First-principles data

gaseous TeOF4⁺, doublet, cation of: tetrafluorooxotellurium by ωB97X-D3(BJ) → R_Te–O 1.885 Å, shortest Te–F bond length (central atom to ligand) 1.796 Å, maximum centre-to-ligand Te–F distance 1.817 Å, θ_min(F–Te–F) 92 deg, θ_max(F–Te–F) 175 deg, min ∠F-Te-O 87 deg
gaseous TeO2⁻, doublet, anion of: tellurium dioxide by ωB97X-D3(BJ) → distance from the tellurium centre to a ligand oxygen atom 1.831 Å, angle O-Te-O 109 deg
gaseous Te(OMe)⁻, singlet, anion of: methoxotellurium by ωB97X-D3(BJ) → R_Te–O 2.042 Å
gaseous TeOBr⁺, singlet, cation of: bromooxotellurium by ωB97X-D3(BJ) → R_Te–O 1.746 Å, R_Te–Br 2.370 Å, Br-Te-O bond angle 105 deg
gaseous TeOF2⁺, doublet, cation of: difluorooxotellurium by ωB97X-D3(BJ) → R_Te–O 1.892 Å, distance from the tellurium centre to a ligand fluorine atom 1.819 Å, angle F-Te-F 93 deg, F-Te-O bond angle 97 deg
gaseous TeOCl, name: chlorooxotellurium by ωB97X-D3(BJ) → R_Te–O 1.789 Å, R_Te–Cl 2.325 Å, Cl-Te-O bond angle 104 deg
gaseous TeOBr2⁻, doublet, anion of: dibromooxotellurium by ωB97X-D3(BJ) → R_Te–O 1.799 Å, distance from the tellurium centre to a ligand bromine atom 2.719 Å, angle Br-Te-Br 167 deg, Br-Te-O bond angle 96 deg